At the DD-PBE0 on HSE06 geometries level, a vacancy of Ti in rutile TiO2 [P42/mnm] (charge -3, spin 1/2, about C1 symmetry, nucleus: O with 3 Ti at 1.93 to 2.01 Å, 2.66 Å from the atom with the most spin) (remark: this charge is never the stable one; the sign means little, as η is near 1) shows a ¹⁷O NQCC of 1.33 MHz.
At the HSE level, a substitutional Au impurity at the Si site in alpha-quartz O$_{2}$Si [P3$_{2}$21] (charge 0, spin 1/2, about C1 symmetry, nucleus: O with 1 Si at 1.65 Å and 1 Au at 1.88 Å, with the most spin) (remark: the sign means little, as η is near 1) shows a ¹⁷O NQCC of -8.05 MHz and an electric field gradient asymmetry parameter of 0.95.